First-principles data

NiPdSi₂(0 1 1) slab [P2₁/m], top layer 2 Si, then NiPd
functional: r2SCAN
outward shift δz of outer Si atoms with respect to mid-slab: -0.18 Å

BaZn₂Si₂O₇(1 1 1) slab [Cmcm], top layer Ba, then 2 O
functional: r2SCAN
outward shift δz of outer Ba atoms with respect to mid-slab: -0.13 Å

Ca2CuZn2P3 [P63/mmc], (10-12) surface, ending in half a plane of Ca over Cu (out of CuP2), 2 P (out of CuP2), Zn, half a plane of Ca and Zn
functional: r2SCAN
outward shift δz of outer Ca atoms with respect to mid-slab: -0.29 Å

YbOs₂Si₂(1 0 1) slab [I4/mmm], top layer a half layer of Yb, then Os
functional: r2SCAN
outward shift δz of outer Yb atoms with respect to mid-slab: -0.26 Å

LiErSe2 [R-3m], (10-17) surface, ending in half a plane of Li over Se
functional: r2SCAN
outward shift δz of outer Li atoms with respect to mid-slab: -0.43 Å

Ca2VO3 [P-3m1], (10-10) surface, ending in CaO over VO
functional: r2SCAN+U
outward shift δz of outer O atoms with respect to mid-slab: -0.35 Å
outward shift δz of outer Ca atoms with respect to mid-slab: -0.04 Å

CaB₄O₇ (calcium tetraborate) [Pmn2₁], (1 0 0) slab, top layer a half layer of CaO, then B
functional: r2SCAN
outward shift δz of outer O atoms with respect to mid-slab: 0.16 Å
outward shift δz of outer Ca atoms with respect to mid-slab: -0.18 Å

CaLa₂TiO₆(1 1 1) slab [P2₁/c], top layer O, then O and 2 O
functional: r2SCAN
outward shift δz of outer O atoms with respect to mid-slab: -0.47 Å

La3Pd4Zn4 [Immm], (001) surface, ending in Pd over 2 Zn
functional: r2SCAN
outward shift δz of outer Pd atoms with respect to mid-slab: -0.32 Å

wurtzite CdSe [P63mc], (11-20) surface, ending in CdSe over CdSe
functional: r2SCAN+rVV10
outward shift δz of outer Cd atoms with respect to mid-slab: -0.53 Å
outward shift δz of outer Se atoms with respect to mid-slab: 0.18 Å

orthorhombic Ti₃Sn(0 0 1) slab, top layer Ti₃Sn, then Ti₃Sn
functional: r2SCAN
outward shift δz of outer Ti atoms with respect to mid-slab: -0.10 Å
outward shift δz of outer Sn atoms with respect to mid-slab: 0.22 Å

InGa₇Sb₈(1 0 0) slab [F-43m], top layer a half layer of Ga, then 4 Sb
functional: r2SCAN+rVV10
outward shift δz of outer Ga atoms with respect to mid-slab: -1.32 Å

Sc2Se2S [C2/m], (010) surface, ending in ScSe2 over Sc2S2
functional: r2SCAN
outward shift δz of outer Sc atoms with respect to mid-slab: -0.29 Å
outward shift δz of outer Se atoms with respect to mid-slab: 0.07 Å

BaZn₂Sb₂(1 0 1) slab [Pnma], top layer Zn (out of BaZn), then Ba (out of BaZn) and Sb
functional: r2SCAN+rVV10
outward shift δz of outer Zn atoms with respect to mid-slab: -1.36 Å

Zn₃BeTe₄(1 0 0) slab [P-43m], top layer a half layer of Zn, then 2 Te
functional: r2SCAN+rVV10
outward shift δz of outer Zn atoms with respect to mid-slab: -1.31 Å

alpha-gallium(1 0 0) slab, top layer Ga, then Ga
functional: r2SCAN
outward shift δz of outer Ga atoms with respect to mid-slab: -0.03 Å

matlockite-type barium chloride fluoride(0 0 1) slab [P4/nmm], top layer Cl, then Ba
functional: r2SCAN
outward shift δz of outer Cl atoms with respect to mid-slab: 0.01 Å

Rb₃NpO₄(OH)₂·H₂O(0 0 1) slab [P2₁/c], top layer Rb, then O
functional: r2SCAN
outward shift δz of outer Rb atoms with respect to mid-slab: -0.03 Å

SrO₂ (strontium peroxide) [C2/c], (1 1 0) slab, top layer O, then Sr
functional: r2SCAN
outward shift δz of outer O atoms with respect to mid-slab: -0.30 Å

BaGaGe(10-10) slab [P6₃/mmc], top layer 0.5 Ba (out of 2 Ba), then Ga (out of GaGe), Ge (out of GaGe), 1.5 Ba (out of 2 Ba) and GaGe
functional: r2SCAN
outward shift δz of outer Ba atoms with respect to mid-slab: 0.09 Å

tetragonal zircon BVO(1 0 0) slab [I4₁/amd], top layer O, then BiVO₂
functional: r2SCAN
outward shift δz of outer O atoms with respect to mid-slab: -0.07 Å

Gd2B4O9 [P-1], (010) surface, ending in O over Gd
functional: r2SCAN
outward shift δz of outer O atoms with respect to mid-slab: -0.15 Å

ScVO4 [Cmcm], (112) surface, ending in O over O, O and VO
functional: r2SCAN
outward shift δz of outer O atoms with respect to mid-slab: 0.53 Å

Tb₄Fe₃B₆(0 0 1) slab [C2/m], top layer a half layer of Fe, then 2 Tb
functional: r2SCAN
outward shift δz of outer Fe atoms with respect to mid-slab: -0.28 Å

alpha-lithium aluminum hexahydride(21-34) slab, top layer Li₂H₃, then Li₂Al₂H₆
functional: r2SCAN
outward shift δz of outer Li atoms with respect to mid-slab: -0.13 Å

ScInGa₂(1 1 1) slab [P4/mmm], top layer ScInGa₂, then ScInGa₂
functional: r2SCAN
outward shift δz of outer Sc atoms with respect to mid-slab: -0.12 Å
outward shift δz of outer In atoms with respect to mid-slab: 0.42 Å
outward shift δz of outer Ga atoms with respect to mid-slab: 0.11 Å

MgZn₂S₃(1 0 0) slab [Cmc2₁], top layer ZnS, then MgS
functional: r2SCAN
outward shift δz of outer Zn atoms with respect to mid-slab: -0.43 Å
outward shift δz of outer S atoms with respect to mid-slab: 0.08 Å

Ca2Au [Pnma], (100) surface, ending in Ca over Ca
functional: r2SCAN
outward shift δz of outer Ca atoms with respect to mid-slab: -0.22 Å

MgGaF5 [C2221], (130) surface, ending in F over F and Ga
functional: r2SCAN
outward shift δz of outer F atoms with respect to mid-slab: 0.45 Å

rutile vanadium dioxide(1 0 0) slab, top layer O, then V
functional: r2SCAN
outward shift δz of outer O atoms with respect to mid-slab: 0.07 Å

Ru₅Si₃(1 0 0) slab [Pbam], top layer a half layer of Ru, then a half layer of Ru and Si
functional: r2SCAN
outward shift δz of outer Ru atoms with respect to mid-slab: -0.25 Å

CaCoTe₂O₈(0 1 0) slab [Cmmm], top layer 2 O, then CaCoTe₂O₄
functional: r2SCAN+U
outward shift δz of outer O atoms with respect to mid-slab: 0.01 Å